First-principles data

We ran PBEsol ΔSCF on r2SCAN+rVV10 geometries on an O atom (bonded to 2 H, and to Hf of the surface; donating an H bond to O) of intact adsorbed H2O on non-crystalline HfO2 carrying 6.7 OH per nm² of surface (at a coverage of 0.84/nm²) (remark: its lab check passed, but had no case like this; one small patch, and a learned potential made the glass) and found that its O 1s XPS binding energy referred to the vacuum level of the surface before adsorption and calibrated to a single measured peak is 537.76 eV and its XPS chemical shift of O 1s from the substrate component is 3.25 eV. We ran HSE06 ΔSCF on r2SCAN+rVV10 geometries on an O atom (in a molecule with no bond to the surface; bonded to C and Si; accepting an H bond from O) of intact adsorbed SiMe3(OEt) on α-cristobalite SiO2(101) with 4.9 single silanols per nm² (coverage 0.61 per nm²) (remark: its lab check passed, but had no case like this) and found that its O 1s XPS binding energy referred to the vacuum level of the surface before adsorption and calibrated to a single measured peak is 537.71 eV and its XPS chemical shift of O 1s from the substrate component is -0.24 eV. When a surface O atom (bonded to H and 2 Al, and to Ti of the adsorbate; donating 2 H bonds to O; 0.1 Å below the adsorbate-free surface's top heavy atom) beside the adsorbed product of the step O-H* + O-TiCl3* → (O)2TiCl2* + HCl (earlier: TiCl4 binds at O-H and loses Cl as HCl) on hydroxylated α-Al2O3(0001) surface with 15.3 bridging OH groups per nm² (at a coverage of 0.73/nm²) is calculated with PBEsol ΔSCF on r2SCAN+rVV10 geometries (remark: its lab check passed, but had no case like this; the product may have lower forms), the O 1s XPS binding energy referred to the vacuum level of the surface before adsorption and calibrated to a single measured peak is 535.97 eV and the XPS chemical shift of O 1s from the substrate component is 1.63 eV. When an O atom (bonded to C; one of 3 alike) of intact adsorbed Mo(CO)6 on clean (110) surface of molybdenum (at a coverage of 0.89/nm²) is calculated with r2SCAN ΔSCF on r2SCAN+rVV10 geometries (remark: its lab check passed, but had no case like this; partly dissociated, with a bond stretched by over 18%; a charge-transfer final state, so the main line may lie higher), the oxygen 1s electron binding energy below the Fermi level after calibration against a single experimental peak is 532.64 eV. When an O atom (bonded to N) of intact adsorbed N2O on Si(100)-p(2×2) (clean, buckled dimers) (at a coverage of 0.85/nm²) is calculated with PBEsol ΔSCF on r2SCAN+rVV10 geometries (remark: at best metastable, as a reacted form is lower; less sure, as electrons probably drifted into a level that the hole pulls down), the O 1s XPS binding energy referred to the vacuum level of the surface before adsorption and calibrated to a single measured peak is 535.93 eV. We ran LAK ΔSCF on r2SCAN geometries on an O atom (bonded to 3 Hf at 2.07 to 2.27 Å; 2.3 Å from the defect's centre; 4.7 Å into the monoclinic HfO2(010) from the electrode's outer plane) at an O vacancy (4.3 Å into the monoclinic HfO2(010) from the electrode's outer plane) in a stack of MIM structure with a monoclinic HfO2(010) dielectric, TiN(001) electrodes and 3.7 × 10¹⁴ cm⁻² of excess O (remark: atoms' shifts narrowly missed their lab check; one small model of the interface; includes a wider rearrangement of the stack; the oxide's binding energies are probably too high) and found that its O 1s CEBE (zero at EF, scale calibrated to one measured line) is 530.90 eV. When an O atom (in CH4InO; bonded to H and In, and to Zn of the surface) of the adsorbed product of the step O-InMe2* + H2O → O-InMe(OH)* + CH4 (earlier: InMe3 binds at O-H and loses Me as CH4) on hydroxyl-covered wurtzite-type ZnO(0001) bearing 5.6 bridge-bonded OH groups per square nanometer (at a coverage of 0.92/nm²) is calculated with r2SCAN ΔSCF on r2SCAN+rVV10 geometries (remark: its lab check passed, but had no case like this; the slab has an unscreened polarization field; the slab's own field lowers the top's lines by roughly 0.2 eV against the substrate's; the product may have lower forms), the O 1s XPS binding energy referred to the vacuum level of the surface before adsorption and calibrated to a single measured peak is 534.72 eV, the XPS chemical shift of O 1s from the substrate component is 1.45 eV and the initial-state part of BE(O 1s) − BE(substrate O 1s) is 0.41 eV. We ran r2SCAN ΔSCF on r2SCAN+rVV10 geometries on a surface O atom (bonded to Ga, and to Ta of the adsorbate; 0.3 Å above the adsorbate-free surface's top heavy atom) beside the adsorbed product of the step O-TaCl4* + H2O → O-TaCl3(OH)* + HCl (earlier: TaCl5 binds at O-H and loses Cl as HCl) on non-crystalline InGaZnO4 carrying 6.9 OH per nm² of surface (at a coverage of 0.86/nm²) (remark: its lab check passed, but had no case like this; one small patch, and a learned potential made the glass; the surface is metastable, as it has a lower form; the product may have lower forms) and found that its O 1s XPS binding energy referred to the vacuum level of the surface before adsorption and calibrated to a single measured peak is 536.23 eV, its XPS chemical shift of O 1s from the substrate component is 1.68 eV, its initial-state part of BE(O 1s) − BE(substrate O 1s) is 1.25 eV and its O 1s XPS shift due to final-state effects, measured from the substrate's own peak is 0.43 eV. We ran HSE06 ΔSCF on r2SCAN+rVV10 geometries on a surface O atom (bonded to 5 Mg, and to Al of the adsorbate; 0.2 Å above the adsorbate-free surface's top heavy atom) beside intact adsorbed AlMe3 on clean MgO(100) surface (at a coverage of 0.71/nm²) (remark: its lab check passed, but had no case like this) and found that its O 1s XPS binding energy referred to the vacuum level of the surface before adsorption and calibrated to a single measured peak is 534.61 eV and its XPS chemical shift of O 1s from the substrate component is 0.92 eV. We ran RPBE ΔSCF on r2SCAN+rVV10 geometries on an O atom (bonded to H and C) of intact adsorbed HCOOH on bare Ru(0001) (coverage 0.99 per nm²) (remark: at best metastable, as a reacted form is lower) and found that its oxygen 1s electron binding energy below the Fermi level after calibration against a single experimental peak is 533.16 eV.